When the dissociation of adsorbed CH₃OH into adsorbed CH₂OH and H on the Ru(0001) surface precovered with 1.9 MeCp ligands per nm² (in-plane cell area 1.59 nm²) is calculated with optB88-vdW//rev-vdW-DF2 (remark: the same calculation in rev-vdW-DF2 missed its lab check on clean surfaces' barriers; any barrier to entering the layer is left out), the E_TS relative to the gas-phase reactant is 0.11 eV.